Calculated properties

Calculations on Cs3KCu2As2 (space group Pm) with r2SCAN+rVV10 yield an E above hull of 13 meV atom⁻¹, an E_coh of 2.64 eV/atom and a mass density of 4.61 g/cm3.
With r2SCAN meta-GGA, we obtain for Ti3Nb3Ge4 (space group Amm2) an Im ε_inter at ħω = 0.5 eV of 65, an Im ε_inter at ħω = 0.75 eV of 51, an Im ε_inter at ħω = 1 eV of 38, an Im ε_inter at ħω = 1.25 eV of 30, an Im ε_inter at ħω = 1.5 eV of 25 and an Im ε_inter at ħω = 2 eV of 19.
With r2SCAN meta-GGA, we obtain for Ca(NH2SO3)2·4H2O (space group C2/c) a r2SCAN Eg w/o SOC of 5.61 eV.
Calculations on Sb3Se2 (space group R-3m) with r2SCAN+rVV10 yield an unscreened Drude plasma frequency ħω_p of 4.14 eV, a first (lowest) plasmon energy of 17.18 eV, a fraction of incident sunlight absorbed by an opaque specimen of 45 %, a daylight transmittance of a 10 nm film of 11 %, a hyperbolic window width of 0.00 eV and an absorptive part ε2 of the interband dielectric function averaged from 800 to 2500 nm of 17.
Calculations on C12H11BrN2O2 (space group P-1) with HSE06 hybrid DFT yield a theoretical band gap of 3.40 eV.
Calculations on Sc3BiPO (space group P21/m) with r2SCAN meta-GGA yield an Im ε_inter at ħω = 0.5 eV of 20, an Im ε_inter at ħω = 0.75 eV of 13, an Im ε_inter at ħω = 1 eV of 8.2, an Im ε_inter at ħω = 1.25 eV of 5.8, an Im ε_inter at ħω = 1.5 eV of 5.8 and an Im ε_inter at ħω = 2 eV of 9.7.
Calculations on C32H40Cl4N2Pd (space group P-1) with HSE06 hybrid DFT yield a theoretical band gap of 3.55 eV.
Calculations on Tl2PaTe3 (space group C2/m) with r2SCAN+rVV10 yield a maximum sphere-projected spin moment of 1.08 μ_B.
Calculations on Sr2MgAu4Sn3 (space group P-4m2) with r2SCAN meta-GGA yield a N(EF) of 0.42 per eV per atom.
With r2SCAN meta-GGA, we obtain for SmOs2Si2 (space group I4/mmm) an Im ε_inter at ħω = 0.5 eV of 46, an Im ε_inter at ħω = 0.75 eV of 30, an Im ε_inter at ħω = 1 eV of 20, an Im ε_inter at ħω = 1.25 eV of 14, an Im ε_inter at ħω = 1.5 eV of 12 and an Im ε_inter at ħω = 2 eV of 8.8.
Calculations on CuAlGeS4 (space group I-4) with r2SCAN meta-GGA yield a stiffness coefficient c11 of 74.4 GPa, a stiffness coefficient c12 of 28.0 GPa, a stiffness coefficient c13 of 44.7 GPa, a stiffness coefficient c33 of 85.0 GPa, a stiffness coefficient c44 of 45.3 GPa and a stiffness coefficient c66 of 36.7 GPa.
With r2SCAN+rVV10, we obtain for C12H17N4O6P (space group Pmn21) an energy offset between the first and second valence bands of 0.00 eV.